* Hf2Mo3Si in P63/mmc, zirconium replacing hafnium (Zr_Hf), with 25% zirconium: BEEF-vdW N(E) within ~0.4 eV of E_F 0.725 states/eV per atom
* ordered Sr4As0.5P2.5 in I-4, neutral phosphorus-site vacancy (V_P) (site 2 of 2), supercell of 28 atoms: HSEsol N(E) within ~0.4 eV of E_F 0.395 states/eV per atom
* Mn2Cr6Co in Immm: r2SCAN (remark: doubtful) N(E) within ~0.4 eV of E_F 0.750 states/eV per atom, spin polarization near the Fermi level -34.08 %, largest single-site spin moment (m_max) 3.547 μ_B
* indium antimonide-IV in Cmcm, tin replacing antimony (Sn_Sb) (6-fold site), on 1 of 12 sublattice sites: HSEsol (remark: doubtful) N(E) within ~0.4 eV of E_F 0.288 states/eV per atom
* LaYAsSb in R3m: TASK N(E) within ~0.4 eV of E_F 0.052 states/eV per atom
* Sr2MgIn2 in P4/mbm, Zn substituting for In, 1 in 12: PBEsol (remark: doubtful) N(E) within ~0.4 eV of E_F 0.843 states/eV per atom
* MnPd7 in Fm-3m, neutral H interstitial, 32-atom cell: HSE06 (remark: not the ground state) N(E) within ~0.4 eV of E_F 0.502 states/eV per atom, spin polarization near the Fermi level -60.45 %, total magnetic moment per cell 27.4 μ_B, largest single-site spin moment (m_max) 4.467 μ_B
* MgLa2Al in P4/mmm, neutral magnesium-on-aluminum antisite defect (Mg_Al), supercell of 32 atoms: r2SCAN N(E) within ~0.4 eV of E_F 0.785 states/eV per atom
* Ag5Al2 in P-1, In substituting for Al, 1 in 8: HSEsol N(E) within ~0.4 eV of E_F 0.237 states/eV per atom
* Mg4RhPd2Ag in R-3m: HSE06 N(E) within ~0.4 eV of E_F 0.333 states/eV per atom
* Ir3NiSi2 in Pmc21: HSE06 N(E) within ~0.4 eV of E_F 0.397 states/eV per atom
* LaCu2Zn2 in I4/mmm, neutral Cu interstitial, 25-atom cell: HSE06 N(E) within ~0.4 eV of E_F 0.488 states/eV per atom
* ordered Mg0.5Cd0.5S0.5Te0.375Se0.125 in I4/mmm: r2SCAN+D3(BJ) N(E) within ~0.4 eV of E_F 0.102 states/eV per atom
* Ti2Ag in I4/mmm, cadmium replacing titanium (Cd_Ti), with 5.56% cadmium: HSE06 N(E) within ~0.4 eV of E_F 0.431 states/eV per atom
* W2Mo4C5Si in P3m1, V substituting for W (6-fold site), 25% V: TASK N(E) within ~0.4 eV of E_F 0.355 states/eV per atom
* Hf5TaRu6 in Immm, neutral Ta-on-Hf antisite (site 1 of 3), 24-atom cell: r2SCAN+SOC N(E) within ~0.4 eV of E_F 0.560 states/eV per atom
* Ag4InSnSb2 in Pmm2: OFR2 N(E) within ~0.4 eV of E_F 0.384 states/eV per atom
* Ba2Pt8As in Cm: HSE03 N(E) within ~0.4 eV of E_F 0.399 states/eV per atom
* pentatantalum trisilicide in Fmmm, nickel replacing silicon (Ni_Si) (9-fold site), on 1 of 12 sublattice sites: r2SCAN+rVV10 N(E) within ~0.4 eV of E_F 0.289 states/eV per atom
* Zr2BiAs in P63/mmc, Mg substituting for Bi, 1 in 8: r2SCAN N(E) within ~0.4 eV of E_F 0.432 states/eV per atom
* Cu2Al3 in P-3m1: BLYP N(E) within ~0.4 eV of E_F 0.276 states/eV per atom
* Sc2TiGa9 in P4/mmm, neutral gallium-site vacancy (V_Ga) (site 1 of 4), supercell of 24 atoms: PBEsol N(E) within ~0.4 eV of E_F 0.367 states/eV per atom
* Sr2Pt3AgSn4 in P-4m2, palladium replacing platinum (Pd_Pt) (4-fold site), on 1 of 12 sublattice sites: HSE06 N(E) within ~0.4 eV of E_F 0.373 states/eV per atom
* Ca2Y3S6 in C2/m, chlorine replacing sulfur (Cl_S) (site 2 of 2), on 1 of 18 sublattice sites: r2SCAN+SOC N(E) within ~0.4 eV of E_F 0.293 states/eV per atom
* β-nickel monoaluminide, iridium replacing aluminum (Ir_Al), on 1 of 16 sublattice sites: PBEsol+SOC N(E) within ~0.4 eV of E_F 0.454 states/eV per atom
* Ti2GaGe3 in Pm: LDA N(E) within ~0.4 eV of E_F 0.353 states/eV per atom
* Co5RhNi5 in P1: HSE06 N(E) within ~0.4 eV of E_F 0.294 states/eV per atom, spin polarization near the Fermi level -29.92 %, largest single-site spin moment (m_max) 2.166 μ_B
* Y4PtZn2Al in R-3m: GAM N(E) within ~0.4 eV of E_F 0.662 states/eV per atom
* YTi2Rh2 in I4/mmm: optB88-vdW N(E) within ~0.4 eV of E_F 0.916 states/eV per atom
* Ni3Sn-type Ti3In, zirconium replacing indium (Zr_In), with 25% zirconium: PBEsol N(E) within ~0.4 eV of E_F 1.240 states/eV per atom
* SrIr5Zn7 in C2, neutral iridium-site vacancy (V_Ir) (next to 4 Ir and 6 Zn), supercell of 26 atoms: HSE12 N(E) within ~0.4 eV of E_F 0.299 states/eV per atom
* La2GaAl7 in P-4m2: MS-PBEl N(E) within ~0.4 eV of E_F 0.472 states/eV per atom